Calculated properties

r2SCAN meta-GGA predicts that LaPtGe2 in Immm has a DOS at the Fermi level of 0.31 per eV per atom.